PBE run on Cd3Zn3S4Se2 (P3m1), Cl_S (site 1 of 4), 1 in 12 (remark: doubtful) finished: substitution energy = 0.71 eV
PBE run on TaMoN2 (tantalum molybdenum nitride) (P63/mmc), O_N, 1 in 16 finished: substitution energy = -1.06 eV